Simulation summary

third transition state of the Si-O cleavage reaction in the aqueous etching of SiO2 by HF (modeled with the Si(OSiH3)F2-OSiH3 cluster), 2 further explicit waters, etchant at 1 mol/L, associative path; at this point: Si-O breaks
functional: ωB97M-V/SMD//B3LYP-D4
Si-O Wiberg bond order (bond to the leaving group): 0.22
intrinsic atomic orbital charge on the central Si: 2.07 e
intrinsic atomic orbital charge on the leaving O: -0.87 e

first transition state in the aqueous cleavage of the Si-O bond of Si(CH3)3-OSiH3 (a cluster model of a low-k organosilicate) by HO2⁻ (keeping its O-O bond), 3 further explicit waters, etchant at 1 mol/L, associative path; at this point: Si-O forms
functional: ωB97M-V/SMD//B3LYP-D4
Si-O Wiberg bond order (bond to the leaving group): 0.56
intrinsic atomic orbital charge on the central Si: 1.52 e
intrinsic atomic orbital charge on the leaving O: -1.04 e
Si-O Wiberg bond order (forming bond): 0.23

the first transition state in the aqueous cleavage of the Si-O bond of Si(OSiH3)2F-OSiH3 (a cluster model of SiO2) by OH⁻ with N(CH3)4⁺, 3 further explicit waters, etchant at 1 mol/L, its parts already together, associative path; at this point: Si-O forms
functional: ωB97M-V/SMD//B3LYP-D4
Si-O Wiberg bond order (bond to the leaving group): 0.76
intrinsic atomic orbital charge on the central Si: 2.00 e
intrinsic atomic orbital charge on the leaving O: -1.01 e

fourth transition state in the aqueous cleavage of the Si-O bond of SiF3-OAs(OH)2 (a cluster model of arsenic-doped oxide) by HF2⁻, 3 further explicit waters, etchant at 1 mol/L, associative path; at this point: Si-F forms and H transfer
functional: ωB97M-V/SMD//B3LYP-D4
Si-O Wiberg bond order (bond to the leaving group): 0.66
intrinsic atomic orbital charge on the central Si: 2.00 e
intrinsic atomic orbital charge on the leaving O: -0.97 e
Si-F Wiberg bond order (forming bond): 0.10

second transition state in the aqueous cleavage of the Si-O bond of SiH2(OH)-OSiH3 (a cluster model of hydrogen silsesquioxane) by HF with H3O⁺, 3 further explicit waters, etchant at 1 mol/L, its parts already together, associative path; at this point: H transfer
functional: ωB97M-V/SMD//B3LYP-D4
Si-O Wiberg bond order (bond to the leaving group): 0.49
intrinsic atomic orbital charge on the central Si: 1.41 e
intrinsic atomic orbital charge on the leaving O: -0.99 e

reaction intermediate for Si–O bond cleavage by F⁻ in Si(OH)3-OSiF3 (SiO2 cluster model) in aqueous solution, 3 further explicit waters, etchant at 1 mol/L, associative path; at this point: adduct
functional: ωB97M-V/SMD//B3LYP-D4
Si-O Wiberg bond order (bond to the leaving group): 0.49
intrinsic atomic orbital charge on the central Si: 1.92 e
intrinsic atomic orbital charge on the leaving O: -1.04 e
Si-F Wiberg bond order (new bond): 0.48

aqueous Si(C(CH3)3)(OH)2-OSiH3, prior to attack on the bond marked by the dash
functional: ωB97M-V/SMD//B3LYP-D4
Si-O Wiberg bond order (bond to the leaving group): 0.73
intrinsic atomic orbital charge on the central Si: 1.82 e
intrinsic atomic orbital charge on the leaving O: -1.01 e
HOMO energy: -9.953 eV
LUMO energy (may be a diffuse state): 0.786 eV

the second intermediate in the aqueous cleavage of the Si-O bond of SiF3-OB(OH)3⁻ (a cluster model of borosilicate glass) by water (helped by H3PO4), 3 further explicit waters, etchant at 1 mol/L, associative path; at this point: adduct
functional: ωB97M-V/SMD//B3LYP-D4
Si-O Wiberg bond order (bond to the leaving group): 0.65
intrinsic atomic orbital charge on the central Si: 1.99 e
intrinsic atomic orbital charge on the leaving O: -0.87 e

first intermediate in the aqueous cleavage of the Si-O bond of SiF3-OSi(OH)3 (a cluster model of SiO2) by OH⁻ with N(CH3)4⁺, 3 further explicit waters, etchant at 1 mol/L, its parts already together, associative path; at this point: adduct
functional: ωB97M-V/SMD//B3LYP-D4
Si-O Wiberg bond order (bond to the leaving group): 0.68
intrinsic atomic orbital charge on the central Si: 1.99 e
intrinsic atomic orbital charge on the leaving O: -1.03 e

third intermediate in the aqueous cleavage of the Si-O bond of Si(OSiH3)2Cl-OSiH3 (a cluster model of SiO2) by water (helped by H3PO4), 3 further explicit waters, etchant at 1 mol/L, associative path; at this point: adduct
functional: ωB97M-V/SMD//B3LYP-D4
Si-O Wiberg bond order (bond to the leaving group): 0.41
intrinsic atomic orbital charge on the central Si: 1.77 e
intrinsic atomic orbital charge on the leaving O: -0.85 e

third transition state in the aqueous cleavage of the Si-O bond of Si-OH at a corner of the cage Si4O6, whose other corners bear H (a cluster model of SiO2) by H3PO4, 3 further explicit waters, etchant at 1 mol/L, associative path; at this point: Si-O breaks
functional: ωB97M-V/SMD//B3LYP-D4
Si-O Wiberg bond order (bond to the leaving group): 0.17
intrinsic atomic orbital charge on the central Si: 1.90 e
intrinsic atomic orbital charge on the leaving O: -0.75 e

intermediate in the aqueous cleavage of the Si-O bond of SiH(SiH3)2-OH (a cluster model of silicon) by HF, 3 further explicit waters, etchant at 1 mol/L, associative path; at this point: adduct
functional: ωB97M-V/SMD//B3LYP-D4
Si-O Wiberg bond order (bond to the leaving group): 0.42
intrinsic atomic orbital charge on the central Si: 0.77 e
intrinsic atomic orbital charge on the leaving O: -0.85 e
Si-F Wiberg bond order (new bond): 0.41

first transition state in the aqueous cleavage of the Si-O bond of Si(OH)F2-OSi(OH)3 (a cluster model of SiO2) by HF2⁻ with NH4⁺, 3 further explicit waters, etchant at 1 mol/L, its parts already together, associative path; at this point: Si-F forms
functional: ωB97M-V/SMD//B3LYP-D4
Si-O Wiberg bond order (bond to the leaving group): 0.75
intrinsic atomic orbital charge on the central Si: 2.02 e
intrinsic atomic orbital charge on the leaving O: -1.02 e
Si-F Wiberg bond order (forming bond): 0.20

the third transition state in the aqueous cleavage of the Si-O bond of Si-OH at a corner of the cage Si4O6, whose other corners bear H (a cluster model of SiO2) by HF2⁻, 3 further explicit waters, etchant at 1 mol/L, associative path; at this point: Si-O breaks and H transfer
functional: ωB97M-V/SMD//B3LYP-D4
Si-O Wiberg bond order (bond to the leaving group): 0.09
intrinsic atomic orbital charge on the central Si: 1.88 e
intrinsic atomic orbital charge on the leaving O: -0.80 e

second intermediate in the aqueous cleavage of the Si-O bond of Si(OSiH3)2(NH2)-OSiH3 (a cluster model of silicon oxynitride) by HF, 3 further explicit waters, etchant at 1 mol/L, associative path; at this point: adduct
functional: ωB97M-V/SMD//B3LYP-D4
Si-O Wiberg bond order (bond to the leaving group): 0.56
intrinsic atomic orbital charge on the central Si: 1.84 e
intrinsic atomic orbital charge on the leaving O: -0.99 e
Si-F Wiberg bond order (new bond): 0.51

the third transition state in the aqueous cleavage of the Si-O bond of SiF3-OSi(CH3)3 (a cluster model of a silylated oxide or low-k film) by HF, 3 further explicit waters, etchant at 1 mol/L, associative path; at this point: Si-O breaks and H transfer
functional: ωB97M-V/SMD//B3LYP-D4
Si-O Wiberg bond order (bond to the leaving group): 0.04
intrinsic atomic orbital charge on the central Si: 2.05 e
intrinsic atomic orbital charge on the leaving O: -0.90 e

first intermediate in the aqueous cleavage of the Si-O bond of SiF3-OGe(OH)3 (a cluster model of SiGe's oxide) by water, 3 further explicit waters, in pure water, associative path; at this point: adduct
functional: ωB97M-V/SMD//B3LYP-D4
Si-O Wiberg bond order (bond to the leaving group): 0.72
intrinsic atomic orbital charge on the central Si: 2.04 e
intrinsic atomic orbital charge on the leaving O: -0.98 e

third transition state in the aqueous cleavage of the Si-O bond of Si(OH)F2-OSiH3 (a cluster model of SiO2) by HF with H3PO4, 3 further explicit waters, etchant at 1 mol/L, its parts already together, associative path; at this point: Si-O breaks
functional: ωB97M-V/SMD//B3LYP-D4
Si-O Wiberg bond order (bond to the leaving group): 0.23
intrinsic atomic orbital charge on the central Si: 2.06 e
intrinsic atomic orbital charge on the leaving O: -0.86 e

first transition state in the aqueous cleavage of the Si-O bond of Si(NH2)2(OH)-OSiH3 (a cluster model of silicon oxynitride) by F⁻, 3 further explicit waters, etchant at 1 mol/L, associative path; at this point: Si-F forms
functional: ωB97M-V/SMD//B3LYP-D4
Si-O Wiberg bond order (bond to the leaving group): 0.67
intrinsic atomic orbital charge on the central Si: 1.84 e
intrinsic atomic orbital charge on the leaving O: -1.03 e
Si-F Wiberg bond order (forming bond): 0.14

2nd intermediate in Si-O cleavage with H2F3⁻(aq) as the etching species and the Si(OH)3-OSiH3 cluster standing in for SiO2, 3 further explicit waters, etchant at 1 mol/L, associative path; at this point: adduct
functional: ωB97M-V/SMD//B3LYP-D4
Si-O Wiberg bond order (bond to the leaving group): 0.53
intrinsic atomic orbital charge on the central Si: 1.91 e
intrinsic atomic orbital charge on the leaving O: -1.01 e
Si-F Wiberg bond order (new bond): 0.47

first intermediate in the aqueous cleavage of the Si-O bond of Si(OH)-O at a corner of the prism Si6O9, on the edge between its two triangles, whose other corners bear H (a cluster model of SiO2) by water, 3 further explicit waters, in pure water, associative path; at this point: adduct
functional: ωB97M-V/SMD//B3LYP-D4
Si-O Wiberg bond order (bond to the leaving group): 0.65
intrinsic atomic orbital charge on the central Si: 1.88 e
intrinsic atomic orbital charge on the leaving O: -1.01 e

second transition state in the aqueous cleavage of the Si-O bond of Si(OH)F2-OSiH3 (a cluster model of SiO2) by water (helped by NH4⁺), 3 further explicit waters, etchant at 1 mol/L, associative path; at this point: H transfer
functional: ωB97M-V/SMD//B3LYP-D4
Si-O Wiberg bond order (bond to the leaving group): 0.70
intrinsic atomic orbital charge on the central Si: 1.96 e
intrinsic atomic orbital charge on the leaving O: -1.02 e

the third transition state in the aqueous cleavage of the Si-O bond of Si(NH2)(OH)2-OSiH3 (a cluster model of silicon oxynitride) by acid hydrolysis with H3O⁺, 3 further explicit waters, etchant at 1 mol/L, associative path; at this point: H transfer
functional: ωB97M-V/SMD//B3LYP-D4
Si-O Wiberg bond order (bond to the leaving group): 0.44
intrinsic atomic orbital charge on the central Si: 1.86 e
intrinsic atomic orbital charge on the leaving O: -0.90 e

second transition state in the aqueous cleavage of the Si-O bond of Si(OH)3-OB(OH)2 (a cluster model of borosilicate glass) by OH⁻, 3 further explicit waters, etchant at 1 mol/L, associative path; at this point: Si-O breaks
functional: ωB97M-V/SMD//B3LYP-D4
Si-O Wiberg bond order (bond to the leaving group): 0.23
intrinsic atomic orbital charge on the central Si: 1.89 e
intrinsic atomic orbital charge on the leaving O: -0.88 e